First-principles data

Q: What does r²SCAN + SOC give for NiIrPt2 (R3m)?
A: The Ni orbital moment for magnetization along the c axis is 0.045 Bohr magnetons and the μ_orb of Ni (spins ∥ a) is 0.013 Bohr magnetons.

Q: What does r²SCAN with HSE06 band edges give for a Nb vacancy (VNb) in Nb2ZnBa3O9 (P-3m1) (at the defect's most favorable μ limit)?
A: The defect formation energy at mid-gap is 3.74 eV.

Task: estimate the r²SCAN + SOC result for MnRb2Br6 (Fm-3m).
Answer: anisotropy energy E_ani 0.035 meV per magnetic atom

Task: estimate the DFT-r2SCAN result for the 193Ir Mössbauer spectrum of Ga6PdIrBa2 (R-3m).
Answer: Mössbauer quadrupole splitting of iridium 0.77 mm/s, principal component of the electric field gradient at the iridium site 4.99 ×10²¹ V/m² and electric field gradient asymmetry η at the iridium nucleus 0.00